r2SCAN predicts that Zn₅Re₂N₈ (space group P4̄) has a calculated min. direct gap of 1.58 eV and a calculated band gap with SOC of 1.28 eV.
HSE06 predicts that Sr₁₁Ge₄N₆ (space group P4/nbm) has a calculated min. direct gap of 0.43 eV.
HSE06 gives Cs₃Cu₂Cl₅ (space group Pnma) a calculated min. direct gap of 4.10 eV and a calculated band gap with SOC of 4.08 eV.
HSE06 gives Cu₂O₃ (space group R3̄c) a calculated min. direct gap of 2.24 eV, a density ρ of 6.24 g/cm^3 and a ΔE vs. competing phases of 316 meV per atom.
r²SCAN+rVV10 gives K₂VSbSe₂S₃ (space group P2₁) a calculated min. direct gap of 1.52 eV.
HSE06 predicts that Rb3Ca2Cl7 (space group I4/mmm) has a calculated min. direct gap of 6.51 eV.
HSE06 gives LaAcN₂ (space group Pmm2) a calculated min. direct gap of 1.24 eV and a calculated band gap with SOC of 0.87 eV.
HSE06 predicts that SrSc2S4 (space group Pnma) has a calculated min. direct gap of 2.29 eV and a calculated band gap with SOC of 2.28 eV.
HSE06 predicts that ordered Ac₂Te₀.₅S₂.₅ (space group Cc) has a calculated min. direct gap of 2.88 eV.
HSE06 predicts that Hg3Ge23 (space group Pm-3n) has a calculated min. direct gap of 1.52 eV and a calculated band gap with SOC of 1.04 eV.
HSE06 gives ordered Ge₀.₅Si₀.₅TeSe (space group C2) a calculated min. direct gap of 1.51 eV and a calculated band gap with SOC of 1.35 eV.
HSE06 predicts that CaLaAlGeO₆ (space group R3) has a calculated min. direct gap of 5.84 eV and a calculated band gap with SOC of 5.71 eV.
HSE06 predicts that KTaSi₂O₇ (space group P4bm) has a calculated min. direct gap of 5.77 eV and a calculated band gap with SOC of 5.65 eV.
HSE06 gives ZnBe₃Se₄ (space group Cm) a calculated min. direct gap of 3.67 eV.
HSE06 gives Ga2Ge2O7 (space group P-1) a calculated min. direct gap of 4.27 eV and a calculated band gap with SOC of 4.21 eV.
HSE06 predicts that Ca₃Mn₂O₅ (space group R3̄m) has a calculated min. direct gap of 4.15 eV, a density ρ of 4.11 g/cm^3 and a ΔE vs. competing phases of 38 meV per atom.